DFT results

According to LDA, AlZn2AgSe4 in I-42m, tetragonal has a CBM effective mass of 0.10 m_0. At the PBEsol level, Ga2CdBa2O6 in C2/m, monoclinic shows a CBM effective mass of 0.34 m_0. At the r2SCAN level, SrB2SiS6 in P1, triclinic (remark: doubtful) shows a CBM effective mass of 0.50 m_0. At the mTASK level, Hg3SbI3 in Pm, monoclinic shows a CBM effective mass of 0.09 m_0. According to PBEsol+U, BaPBiO6 in P312 has a CBM effective mass of 0.47 m_0. At the HLE16 level, InKCs2BrCl3 in Pm, monoclinic shows a CBM effective mass of 1.04 m_0. According to r2SCAN, ZnLi2GeTe4 in I-4, tetragonal (remark: doubtful) has a CBM effective mass of 0.61 m_0. According to r2SCAN, TiRuFeGe in F-43m (remark: doubtful) has a CBM effective mass of 1.28 m_0. According to HSE06, CoTaSi in F-43m, cubic has a CBM effective mass of 1.20 m_0. At the PBEsol level, MgCd5SSe5 in R3, rhombohedral shows a CBM effective mass of 0.09 m_0. According to PBEsol, Pb2Nb2O7 in Cmc21 has a CBM effective mass of 1.16 m_0. According to r2SCAN, LiH3SO in C2/m, monoclinic has a CBM effective mass of 0.52 m_0. At the OFR2 level, BaY2O4 in Fd-3m shows a CBM effective mass of 0.45 m_0. According to PBEsol, Rb2BeCdAs2 in P-4m2 has a CBM effective mass of 0.09 m_0. At the TASK level, AgHg2BS4 in I-4 shows a CBM effective mass of 0.16 m_0. According to vdW-DF3-opt2, PbZnLiNaSe4 in Pc, monoclinic has a CBM effective mass of 0.19 m_0. At the r2SCAN level, Al5As4Sb in Imm2, orthorhombic shows a CBM effective mass of 0.32 m_0. According to r2SCAN, Lu4N2S2Se in C2/m has a CBM effective mass of 1.11 m_0. According to r2SCAN, YCsTe2 in R3m, rhombohedral has a CBM effective mass of 0.52 m_0. According to r2SCAN+D3(BJ)-ATM+SOC, Mg4Rb2KCsAs4 in I4mm, tetragonal has a CBM effective mass of 0.17 m_0. At the PBEsol level, Sc3Na2RbSe6 in Cm, monoclinic (remark: doubtful) shows a CBM effective mass of 0.77 m_0. At the HSE06 level, Cd2AlIn3O8 in R-3m shows a CBM effective mass of 0.25 m_0. According to r2SCAN+D4, ThCaI2Br4 in C2, monoclinic has a CBM effective mass of 1.59 m_0. At the r2SCAN level, Sr2SiO4 (strontium orthosilicate) in I4/mmm, tetragonal shows a CBM effective mass of 0.55 m_0. At the WC level, Pb3Cd2BaS6 in C2/m, monoclinic shows a CBM effective mass of 0.22 m_0. At the PBEsol level, MgCa2SbAs in Cmc2_1, orthorhombic shows a CBM effective mass of 0.31 m_0. According to r2SCAN+SOC, Al2B2P3Sb in R3m has a CBM effective mass of 0.36 m_0. According to rVV10, RhAlI6 in C2 has a CBM effective mass of 0.86 m_0. According to r2SCAN, La2TiO5 in Cmcm (remark: doubtful) has a CBM effective mass of 1.72 m_0. According to r2SCAN+rVV10, Co2Rb3CsO4 in Amm2, orthorhombic (remark: doubtful) has a CBM effective mass of 4.24 m_0. According to PBEsol, TiAg2Cs2Se4 in C222, orthorhombic has a CBM effective mass of 0.73 m_0. According to BEEF-vdW, Ga4Se2Te3S in P1, triclinic has a CBM effective mass of 0.16 m_0.